Crystal & Space group & System & Functional & Remark & Result \\
\hline
amorphous Si3N4 with 4.3 F and 4.3 NH per nm² & - & etch step (*N)SiF3 + H(g) → *N• + SiHF3(g) (H• breaking the last Si-N back bond, from the Si side; once the site has reacted with 2 HF), at a site with one Si that starts bonded to F at 1.57, F at 1.58, F at 1.58 and N at 1.67 Å, whose 1.67 Å bond breaks, 1.16 nm² cell & HSE06-D3(BJ)//r²SCAN+rVV10 & one patch of a glass that a learned potential made; one site of one small amorphous model; the surface is metastable, as it has a lower form & calculated thin-slab energy gap before the reaction step, taking surface states into account 5.08 eV; highest occupied orbital energy of the initial slab on the absolute vacuum scale -6.86 eV; energy of the lowest unoccupied state of the initial slab, referenced to vacuum -1.79 eV \\
a shorted capacitor of wurtzite AlN (0001) between Nb(110) electrodes & - & 8 cation planes thick, bcc Nb strained to fit the film, abrupt single-domain model & PBEsol with a finer k-mesh on r²SCAN+rVV10 geometries & the same calculation in r2SCAN+rVV10 missed its lab check; includes any change in the interface's bonding & electron barrier with polarization pointing away from the electrode minus that with it pointing toward the electrode -0.47 eV \\
O at the (11$\bar{2}$2)[1$\bar{1}$00] symmetric tilt boundary in hexagonal close-packed Ru & - & solute coverage 1.06 atoms/nm² & DFT (r2SCAN) & this method missed its lab check & min. E$_{seg}$, E(most stable segregation site) − E(most stable site in bulk Ru) -0.67 eV \\
hexagonal La$_{2}$O$_{3}$ & P$\bar{3}$m1 & titanium replacing lanthanum & r²SCAN with HSE06 band edges & such peaks were too low in GaN; this method missed its lab check on levels & vertical emission energy for radiative hole capture by the 0 state 2.99 eV \\
zinc-blende Si$_{0.5}$Ge$_{0.5}$ & - & interstitial germanium, chemically ordered alloy, total spin moment of 0 μ_B in the +2 charge state and 1 μ_B in the +1 charge state & HISS & one charge is never the lowest (negative U) & ΔQ (+2/+1) 1.82 amu^½ Å; maximum atomic displacement between charge states +2 and +1 0.08 Å \\
pristine W(110) & - & reaction C6H13S* + H2O → HexSH + OH* at a full inhibitor layer of hexanethiol (bound by HexSH → C6H13S* + ½ H2; 6.1 per nm²), 1.48 nm² supercell & r²SCAN+rVV10 & this method missed its lab check on layers' densities and losses; a higher saddle may lie on the way; an unconfirmed saddle; the reference surface relaxed to a lower form; the saddle may be that of another motion & ΔE‡ relative to the separated reactants 0.76 eV \\
N_O in amorphous In-Ga oxide (In:Ga = 2:1) & - & first shell of the O site before the defect is introduced: Ga at 1.81 Å, In at 2.14 and 2.28 Å & hybrid DFT (HSE06) & a learned potential made the glass; not checked against measurements, and a related check on crystals missed; a single hole may be bound too weakly; one site in one model & effective electron correlation energy (U) 0.65 eV \\
Al in place of Hf paired with a vacancy of O at the 180° domain wall on (100) in polar orthorhombic (Pca21) Hf0.5Zr0.5O2 & - & with the tetragonal pattern reversed and the polar layers in register, cations ordered in planes that alternate along c, charge +1, defect at (0, 0, 0) and (-0.25, -0.25, 0.25) of the non-polar parent's cell, 3-fold O site, one defect per 51 Å² of wall & r²SCAN+rVV10 & - & d$_{min}$(Al) at the lowest-energy domain-wall site 1.86 Å; q$_{Bader}$(Al) at the most stable domain-wall site 2.59 e; shortest bond length of Al in the energetically favoured domain 1.83 Å; Bader charge on Al in the energetically favored domain 2.58 e \\
wurtzite GaN with Zn on 8.33% of the cation sites and Si on 8.33% of the cation sites & - & (0001) film at +2% biaxial strain, one quasi-random Ga40Zn4Si4N48 cell & DFT (PBEsol) & not checked against measurements & square of the thickness-mode electromechanical coupling factor k$_{t}$ 2.6 % \\
the reaction Co(iPr-dad)2(g) + 2 SiH2I2(g) → CoSi2(s) + 3 CH3CCH(g) + 2 CH3CN(g) + 1/2 C2H4(g) + 2 HCN(g) + 5 H2(g) + 4 HI(g) & - & iPr-dad: 1,4-diisopropyl-1,4-diazabutadiene & optB88-vdW//rev-vdW-DF2 & this method missed its lab check, putting depositions too far uphill & electronic energy change of the reaction, ΔE 13.89 eV; thermodynamic driving force as ΔG of reaction at 200 °C, each gas at 1 bar 2.43 eV; thermodynamic driving force as ΔG of reaction at 300 °C, each gas at 1 bar 0.43 eV; thermodynamic driving force as ΔG of reaction at 400 °C, each gas at 1 bar -1.57 eV \\
tetragonal GeO$_{2}$ & - & gallium replacing germanium, lowest-energy configuration for each charge state & DD-r²SCAN & not checked against measurements & relaxation volume of the defect with charge 0 4.1 Å³ \\
clean (0001) face of Al$_{2}$O$_{3}$ in the alpha phase & - & Cl atom (bonded to Ta; Cl-Ta 2.36 Å) of intact adsorbed TaCl5, surface concentration Γ = 0.73 nm⁻² & r²SCAN ΔSCF on r²SCAN+rVV10 geometries & not checked against measurements & ΔE$_{b}$(Cl 2p3/2) relative to the Ta-bound Cl site in an isolated TaCl$_{5}$ molecule (2.32 Å from its non-H neighbor) -2.13 eV; initial-state part of the Cl 2p3/2 shift (relative to Cl bonded to Ta in gaseous TaCl5, 2.32 Å from its heavy neighbour) -1.05 eV; final-state (screening) part of the Cl 2p3/2 shift (relative to Cl bonded to Ta in gaseous TaCl5, 2.32 Å from its heavy neighbour) -1.08 eV \\
Y$_{3}$Tl$_{5}$ & Cmcm & r²SCAN geometry, b < a < c setting & hybrid DFT (HSE06) & - & ballistic conductance per unit area across the (111) plane 0.315 ×10¹⁵ S/m² \\
one Br atom filling a monovacancy 2.5 Å beneath the Mo(111) surface & - & - & BEEF-vdW on rescaled rev-vdW-DF2 geometries & the same calculation in rev-vdW-DF2 missed its lab check on pure metals & substitution energy of Br for Mo (Br referenced to gas-phase HBr minus ½ H$_{2}$, Mo to solid Mo) 4.43 eV; ΔE$_{seg}$ (this site minus the equivalent site at 5.2 Å depth) 0.26 eV \\
wurtzite-type Al$_{0.75}$Sc$_{0.25}$N with lanthanum substituted on 8.33% of the cation sites & - & (0001) film, +1% biaxial strain, one Al$_{32}$Sc$_{12}$La$_{4}$N$_{48}$ SQS & DFT (r2SCAN) & the same calculation in r2SCAN+rVV10 missed its lab check & square of the thickness-mode electromechanical coupling factor k$_{t}$ 16.5 % \\
polar o-phase (Pca21) HfO$_{2}$ (111) film with 5 layers of metal ions and vacuum on both sides & - & c-axis polarization, NH-for-O substitution on both sides of the slab (4 per side, cell area 45 Å²) & r²SCAN+rVV10 & not checked against measurements & average M–O_3c bond length on the negative polar face 2.12 Å; mean Bader charge on O atoms coordinated to 3 cations on the negatively poled surface -1.33 e; average M–O_4c bond length on the negative polar face 2.16 Å; mean Bader charge on O atoms coordinated to 4 cations on the negatively poled surface -1.33 e \\
oxidation of SiH(GeH$_{3}$)$_{2}$–GeH$_{3}$ (SiGe model cluster) at the Si–Ge bond by CH3COOOH(aq) & - & 3 additional explicit water molecules, 1 M etchant, single-step oxidation, alternative to the lowest pathway found & PBE0-D3(BJ)/SMD//B3LYP-D4 & this method missed its lab check; ωB97M-V's barriers for Ge and SiGe are far above those from measured etch rates & Gibbs free energy of activation ΔG‡ at 25 °C for the greatest climb from the reactants or any previously reached minimum 111.3 kJ/mol \\
InGaZnO$_{4}$ quenched into the amorphous state at 270 K ps⁻¹ & - & O atom (bonded to 1 In and 2 Ga; 3.30 Å from the defect) at an O vacancy holding two H (charge +2; as one H on metal and a hydroxyl; the missing O was bonded to 2 In and 2 Ga; nearest metals Ga at 1.8 Å, In at 2.0 Å, Ga at 2.4 Å, In at 2.6 Å and In at 3.7 Å) & LAK on r²SCAN geometries & such values missed their lab check; a learned potential made the glass & ¹⁷O quadrupole coupling constant (C_Q) 5.39 MHz \\
pseudomorphic Co on Re(0001) & - & 2 monolayers & r²SCAN+rVV10 & - & work function, φ 4.22 eV; min. distance, first deposited layer to substrate rhenium atoms 2.60 Å; mean Bader charge per first-layer atom 0.02 e; absolute value of the Hirshfeld-projected spin moment per atom, top layer 2.00 Bohr magnetons; d-band center of the topmost atomic layer (E$_{F}$ = 0) -1.87 eV \\
4H-SiC & P6$_{3}$mc & mercury replacing silicon, at the h site of Si, total magnetic moment 2 μ_B for q = 0 and 1 μ_B for q = -1 & hybrid DFT (HSE06) & the carrier changes its orbital on the way; from an extrapolated curve; such barriers missed their lab check, and real ones can be far lower & classical hole-capture energy barrier from the crossing of the configuration-coordinate curves, initial charge -1 0.62 eV \\
surface reaction Ti(CH$_{3}$)Cl$_{3}$* + AlI$_{2}$* → Ti(CH$_{3}$)Cl$_{2}$* + AlClI$_{2}$* on the Al-terminated γ-TiAl(110) surface & - & - & r²SCAN+rVV10//rev-vdW-DF2 & the same calculation in rev-vdW-DF2 missed its lab check; the energy of spin polarization is rev-vdW-DF2's; the slab's lower magnetic state isn't used & activation energy E$_{a}$ (reference: reactants adsorbed separately) 0.50 eV \\
adsorption layer of SiCl on the (10$\bar{1}$1) facet of hexagonal MoSi$_{2}$ with silicon termination & - & surface cell area 1.07 nm² & rev-vdW-DF2 & not checked against measurements & mean energy of formation per adspecies at a surface density of 0.9 nm⁻², relative to SiH$_{4}$(g), HCl(g) and H$_{2}$(g) -1.74 eV; mean energy of formation per adspecies at a surface density of 1.9 nm⁻², relative to SiH$_{4}$(g), HCl(g) and H$_{2}$(g) -1.75 eV; mean energy of formation per adspecies at a surface density of 2.8 nm⁻², relative to SiH$_{4}$(g), HCl(g) and H$_{2}$(g) -1.78 eV; mean energy of formation per adspecies at a surface density of 3.7 nm⁻², relative to SiH$_{4}$(g), HCl(g) and H$_{2}$(g) -1.64 eV; mean energy of formation per adspecies at a surface density of 4.7 nm⁻², relative to SiH$_{4}$(g), HCl(g) and H$_{2}$(g) -1.57 eV; mean energy of formation per adspecies at a surface density of 5.6 nm⁻², relative to SiH$_{4}$(g), HCl(g) and H$_{2}$(g) -1.52 eV \\
(2×1) phase of H-covered Si(001) & - & band of the twist of SiH2 bonded to two Si (one mode per cell) at the reacting site before the step H* + H* → H2(g) (with both atoms from the first of two neighbouring top atoms that aren't dimerised (SiH-H and GeH-H); each site atom also has an outer H), cell area 2.4 nm² & r²SCAN+rVV10 & not checked against measurements; this method's intensities are noisy on Si and Ge, and weak ones by twofold or more & out-of-plane IR intensity per cell 0.4 km/mol \\
Al$_{6}$Re & Cmcm & rhenium atoms randomly occupying aluminum lattice sites, 7% of Al sites, equivalent to 6.1 per 100 total lattice sites & r²SCAN on PBEsol geometries & the perfect host distorts too; many defects may have changed form on relaxing & approx. Al share of PDOS(E$_{F}$) 23 %; approx. Re share of PDOS(E$_{F}$) 77 % \\